With RPBE//rev-vdW-DF2, we obtain for the reaction WCl5* + B* → WCl4* + BCl* on W(110) (remark: the barrier may be far too high, as the path may not begin at the reactant's lowest pose; only an estimate, as no saddle converged) a reaction barrier referenced to the separately adsorbed reactants of 0.60 eV.
With RPBE//rev-vdW-DF2, we obtain for the reaction NH3* + Cl* → NH2* + HCl* on N-terminated ε-TaN(10-11) (remark: freeing the products takes more than this barrier; only an estimate, as no saddle converged; a reactant or product has no intact minimum) a reaction barrier referenced to the separately adsorbed reactants of 1.95 eV.
Calculations on the reaction Co(tmeda)Cl2* + Al* → Co(tmeda)Cl* + AlCl* on Al/Co-terminated CoAl(110) (tmeda: tetramethylethylenediamine) with optB88-vdW//rev-vdW-DF2 (remark: the same calculation in rev-vdW-DF2 missed its lab check; the path may rise further; only an estimate, as no saddle converged; further bonds break past the saddle) yield a reaction barrier referenced to the separately adsorbed reactants of 0.66 eV.
With RPBE//rev-vdW-DF2, we obtain for the surface reaction CHCHCHCHCC(ads) + O(ads) → CHCCHCHCC(ads) + OH(ads) on Mo(110) (remark: a lower path, on which other bonds change too, may exist) a reaction barrier referenced to the separately adsorbed reactants of 1.75 eV.
Calculations on the surface reaction CH$_{3}$C(C)C(CH$_{2}$)CH$_{2}$(ads) + O(ads) → CH$_{3}$C(C)C(CH)CH$_{2}$(ads) + OH(ads) on Ru(10$\bar{1}$5) with rev-vdW-DF2 (remark: this method missed its lab check; a much lower path may exist) yield a reaction barrier referenced to the separately adsorbed reactants of 1.92 eV.
Calculations on the surface reaction CH$_{2}$C(O)CHC(CH$_{2}$)O(ads) + O(ads) → CH$_{2}$C(O)CHC(CH)O(ads) + OH(ads) on Co(0001) with optB88-vdW//rev-vdW-DF2 (remark: the same calculation in rev-vdW-DF2 missed its lab check) yield a reaction barrier referenced to the separately adsorbed reactants of 1.62 eV.
Calculations on Al(CH$_{3}$)$_{3}$Cl* + Rh(PF$_{3}$)$_{2}$* → Rh(CH$_{3}$)(PF$_{3}$)$_{2}$* + Al(CH$_{3}$)$_{2}$Cl* on Rh(111) with optB88-vdW//rev-vdW-DF2 (remark: the same calculation in rev-vdW-DF2 missed its lab check; a pose with a barely broken bond is lower; a lower path, on which other bonds change too, may exist; only an estimate, as no saddle converged) yield a reaction barrier referenced to the separately adsorbed reactants of 0.44 eV.
With RPBE//rev-vdW-DF2, we obtain for the surface reaction H$_{2}$* + Cl* → HCl* + H* on the Al/Sc-terminated Al$_{3}$Sc(111) surface a reaction barrier referenced to the separately adsorbed reactants of 1.26 eV.
With r²SCAN+rVV10//rev-vdW-DF2, we obtain for the reaction Ni(Me-amd)* + O* → Ni* + CH3NC(CH3)(O)NCH3* on Ni(111) (Me-amd: N,N'-dimethylacetamidinate) (remark: the same calculation in rev-vdW-DF2 missed its lab check) a reaction barrier referenced to the separately adsorbed reactants of 1.74 eV.
With r²SCAN+rVV10//rev-vdW-DF2, we obtain for the reaction H2* + F* → HF* + H* on Al-terminated γ-TiAl(110) (remark: the same calculation in rev-vdW-DF2 missed its lab check; only an estimate, as no saddle converged; the slab's lower magnetic state isn't used) a reaction barrier referenced to the separately adsorbed reactants of 1.18 eV.
With RPBE//rev-vdW-DF2, we obtain for the reaction H2* + F* → HF* + H* on Ir(211) (remark: the program warned about an electronic state; the path may rise further; only an estimate, as no saddle converged) a reaction barrier referenced to the separately adsorbed reactants of 0.10 eV.
With RPBE//rev-vdW-DF2, we obtain for the RhCl(CO)$_{2}$* + AlI$_{2}$* → Rh(CO)$_{2}$* + AlClI$_{2}$* step on the (110) surface of RhAl with mixed Al/Rh termination (remark: a pose with a barely broken bond is lower; close to its periodic image, so may depend on the cell's size) a reaction barrier referenced to the separately adsorbed reactants of 0.42 eV.
Calculations on the reaction NH* + O* → OH* + N* on Mo/Si-terminated tetragonal MoSi2(110) with r²SCAN+rVV10//rev-vdW-DF2 (remark: the same calculation in rev-vdW-DF2 missed its lab check) yield a reaction barrier referenced to the separately adsorbed reactants of 1.19 eV.
With r²SCAN+rVV10//rev-vdW-DF2, we obtain for the reaction CH2CHCH* + O* → CH2CCH* + OH* on Cu(111) (remark: the same calculation in rev-vdW-DF2 missed its lab check) a reaction barrier referenced to the separately adsorbed reactants of 1.29 eV.
With RPBE//rev-vdW-DF2, we obtain for the reaction MoF5* + SiI3* → MoF4* + SiFI3* on Si-terminated Mo3Si(110) a reaction barrier referenced to the separately adsorbed reactants of 1.41 eV.
With RPBE//rev-vdW-DF2, we obtain for the reaction H2* + Br* → HBr* + H* on N/Ti-terminated TiN(100) (remark: freeing the products takes more than this barrier; a reactant or product has no intact minimum) a reaction barrier referenced to the separately adsorbed reactants of 1.88 eV.
Calculations on the reaction Ti(CH3)2Cp2* + H* → Ti(CH3)Cp2* + CH4* on Al-terminated Al3Ti(110) with r²SCAN+rVV10//rev-vdW-DF2 (remark: the same calculation in rev-vdW-DF2 missed its lab check; may include the slab's own magnetism) yield a reaction barrier referenced to the separately adsorbed reactants of 1.27 eV.